Calculated properties

Task: estimate the LDA result for the (11-20) surface of VB3 (space group R-3m, #166) (4.4 Å thick) (remark: doubtful: it includes the strain energy of another functional's geometry).
Answer: surface energy per unit area 3.85 J/m^2

Task: estimate the PBEsol result for the (11-20) surface of Sc4Ag2CuAl (space group R-3m) (4.7 Å film).
Answer: surface energy per unit area 1.34 J/m^2

Task: estimate the vdW-DF3-opt1 result for the (010) surface of TaW2Mo (space group Immm, #71) (4.5 Å thick) (remark: doubtful: it includes the strain energy of another functional's geometry).
Answer: surface energy per unit area 3.26 J/m^2

Q: What does PET-OMat-S (machine-learned potential) give for the (001) surface of VPd (space group P4/nmm) (5.9 Å film)?
A: The surface energy per unit area is 1.40 J/m^2.

Task: estimate the r2SCAN result for the (11-20) surface of β-SrCN2 (3.9 Å thick).
Answer: surface energy per unit area 0.56 J/m^2

Q: What does HSE06 give for the (10-10) surface of YCuZn (space group P-62m) (18.3 Å film) (remark: doubtful: it includes the strain energy of another functional's geometry)?
A: The surface energy per unit area is 1.52 J/m^2.

Task: estimate the N12 result for the (11-20) surface of Zr6AlN (space group R-3) (12.6 Å film) (remark: doubtful: it includes the strain energy of another functional's geometry).
Answer: surface energy per unit area 1.96 J/m^2

Q: What does PBEsol give for the (0001) surface of Ag3Ga2 (space group R-3, #148) (10.7 Å thick)?
A: The surface energy per unit area is 0.62 J/m^2.

Task: estimate the PBEsol result for the (100) surface of La2Sc2BiSb (space group I4mm, #107) (9.0 Å thick).
Answer: surface energy per unit area 1.06 J/m^2

Q: What does vdW-DF-C09 give for the (100) surface of HfNb2Ga2 (space group P4/mbm, #127) (10.5 Å thick) (remark: doubtful: it includes the strain energy of another functional's geometry)?
A: The surface energy per unit area is 2.88 J/m^2.

Task: estimate the r2SCAN result for the (100) surface of BaCuSi (space group P4/nmm) (4.2 Å film).
Answer: surface energy per unit area 0.76 J/m^2

Task: estimate the PET-OMat-S (machine-learned potential) result for the (001) surface of TaW2 (space group C2/m, #12) (6.1 Å thick).
Answer: surface energy per unit area 3.26 J/m^2

Task: estimate the r2SCAN result for the (010) surface of ScZrGa4 (space group Imm2) (6.6 Å film).
Answer: surface energy per unit area 1.57 J/m^2

Task: estimate the HSE06 result for the (110) surface of Sc4PS4 (space group I4/m, #87) (5.8 Å thick) (remark: doubtful: it includes the strain energy of another functional's geometry).
Answer: surface energy per unit area 1.09 J/m^2

Q: What does PBEsol give for the (010) surface of Tb2Mo3Si4 (space group P21/c, #14) (10.2 Å thick)?
A: The surface energy per unit area is 2.29 J/m^2.

Q: What does PBEsol give for the (10-10) surface of Mn5Ir (space group P-62m, #189) (3.8 Å thick) (remark: doubtful)?
A: The surface energy per unit area is 3.44 J/m^2.